Simulation summary

With r2SCAN with HSE06 band edges, we obtain for La on the Ba site in Ba6Nb4O18Sn (space group R-3m) (direct coordinates 0 0 0.09, Wyckoff symbol 6c) (remark: further charges may be stable) an emission width at 300 K (hole capture at charge 0) of 0.64 eV.
With HSE06, we obtain for Si on V's site in Mg2V2O7 (space group P-1) (site 2i at 0.36 0.29 0.86) an emission width at 300 K (electron capture at charge 0) of 0.76 eV.